Computed values

| Compound | Space group | Case | Functional | Remark | Result |
|---|---|---|---|---|---|
| MnTa4C2S4(001) surface | #10 | - | the study of adsorption in HSE06+D4 (starting from r²SCAN+rVV10's structures) | - | HSE06-D4 adsorption energy of CO -0.96 eV |
| erbium stannate pyrochlore | - | - | DFT (r2SCAN) | - | mean atomic volume 13 Å3/atom |
| CaCdSb2 | Pnma | (301) surface | r²SCAN+rVV10 | - | surface energy γ 0.6 J/m^2 |
| Sr3Sn2O7 | Cmcm | - | G0W0 from r²SCAN (with r²SCAN's spin-orbit coupling added) | - | smallest direct bandgap in single-shot GW (G₀W₀) with spin–orbit effects 4.98 eV; calculated energy difference between the lowest direct and fundamental quasiparticle gaps (G₀W₀ including spin–orbit coupling) 0.16 eV |
| Nb12Ga3Ge | Pmmm | - | DFT (r2SCAN) | - | E_surf for the lowest-energy termination of the most easily formed face 1.93 J/m^2; work function ϕ of the energetically favoured termination of the easiest-to-form crystal face 4.05 eV |
| Ag2TeS3 | Cc | interstitial H | the study of a defect (r²SCAN, against HSE06's band edges) | - | formation energy of the defect with the Fermi level at mid-gap, under growth conditions that favour it 1.20 eV |
| MoRuP | Pnma | - | r²SCAN+rVV10 | - | shear modulus G 127 GPa; Young's modulus E 332 GPa |
| Zr5NiSb3(0001) surface | #193 | spin polarization neglected | DFT (r2SCAN) | - | E_vac − EF 3.3 eV |
| Ti2TaSn | Fm-3m | - | DFT (r2SCAN) | - | average surface energy γ_avg of the Wulff particle 1.88 J/m^2; flatness of the equilibrium crystal shape 1; crystal elongation from the Wulff construction 1; sphericity Ψ of the equilibrium particle shape 0.96; formation energy of a 5 nm nanoparticle 0.047 eV/atom |
| Sr7W4O19 | C2/m | Y on Sr's site | the study of a defect in HSE06 (with r²SCAN's lattice and size correction) | - | donor level below the CBM (HSE06) 0.51 eV; HSE06 energy separation between the deepest defect level and the nearest band edge 0.51 eV |
| BaSrGdNbO6 | #4 | - | hybrid DFT (HSE06) | - | calculated smallest direct gap 4.65 eV |
| Gd3Bi2O8 | #8 | - | r²SCAN+rVV10 | - | mass per unit volume 8.43 g/cm^3; signed distance to the hull of all other phases (positive above) 97 meV/atom; cohesive energy of the solid 5.79 eV/atom |
| disodium cyanamide (Na2CN2) | #12 | (20-1) face | r²SCAN+rVV10 | - | surface energy γ 0.5 J/m^2 |
| LaNi4Sb3O12(1-12) surface | #1 | - | DFT (r2SCAN) | may be polar | surface energy γ 1.1 J/m^2 |
| Mn2Ge3O8 | #12 | - | hybrid DFT (HSE06) | - | calculated VBM–CBM gap 3.3 eV |
| TiMo5 | C2/m | - | DFT (r2SCAN) | −2.19 eV and −2.19 eV on other faces | nitrogen adsorption energy calculated with the r²SCAN functional -2.52 eV |
| Cs2NaAsBr6 | #225 | - | G0W0 with spin-orbit coupling | - | calculated VBM–CBM gap 4.1 eV |
| DyPdPb | P-62m | - | DFT (r2SCAN) | - | mass per unit volume 11.74 g/cm^3; signed distance to the hull of all other phases (positive above) -52 meV/atom; density of states at the Fermi energy 0.29 per eV per atom |
| Zr2Ni3Ga5 | Ibam | - | DFT (r2SCAN) | - | heat of formation -0.5 eV/atom |
| Y4CS3 | I4/mmm | - | DFT (r2SCAN) | - | incompressibility 101 GPa |
| BaSbBr(001) surface | #11 | - | r²SCAN+rVV10 | - | surface energy γ 0.3 J/m^2 |
| EuZn2Sb2(10-12) surface | #164 | - | DFT (r2SCAN) | - | ΔE_ads of undissociated NH3 at the r²SCAN level -0.93 eV |
| NiPdSi2 | #11 | O_i | DFT (r2SCAN) | - | binding energy of a single interstitial O atom 0.87 eV; lattice volume expansion due to a single oxygen interstitial 8.9 Å³; change in the cell's net magnetic moment due to a single oxygen interstitial 0.00 Bohr magnetons |
| Cr2GaC MAX phase | P63/mmc | (10-12) surface | DFT (PBEsol) | - | E_vac − EF 4.2 eV |